* otherwise hydrogen-terminated Si(001) 2x1 surface, reaction C2H5* → H* + C2H4(g) (β-hydride elimination; the group's β H atom goes to the Si atom that bore the alkyl) at the two atoms of one dimer (Si-C2H5 and Si-H), 2.36 nm² supercell: rev-vdW-DF2//r²SCAN+rVV10 (remark: not checked against measurements) energy barrier 3.33 eV, Ea,rev (from adsorbed products) 1.94 eV
* a-SiO2 (4.1 OH/nm²), etch step (*O)Si(OH)3 + HF(g) → *OH + SiF(OH)3(g) (HF breaking the last Si-O back bond; once the site has reacted with 2 H2O), surface Si with pre-reaction bonds to O of 1.61, 1.61, 1.63 and 1.65 Å, of which the 1.63 Å one breaks, lateral cell area 1.45 nm²: rev-vdW-DF2//r²SCAN+rVV10 (remark: r2SCAN+rVV10 missed its lab check on barriers; one patch of a glass that a learned potential made; one site of one small amorphous model; the surface is metastable, as it has a lower form) activation energy from the adsorbed state 1.53 eV, transition-state energy relative to the separated reactants 0.85 eV, Ea,rev (from adsorbed products) 1.60 eV